First-principles data

LAK on r2SCAN geometries gives an O atom (bonded to 2 In and 1 Ga; 3.34 Å from the defect) at an O vacancy holding one H (charge -1; as H on metal; the missing O was bonded to 3 In and 1 Ga; nearest metals Ga at 2.0 Å, Ga at 2.2 Å, In at 2.3 Å, In at 2.3 Å and In at 2.9 Å) in amorphous InGaZnO4 (remark: such values missed their lab check; a learned potential made the glass; metals trap two of the electrons, and in HSE06 such forms are almost never as stable as charge +1; includes a lasting rearrangement of the glass) an oxygen-17 quadrupolar coupling C_Q of 3.76 MHz.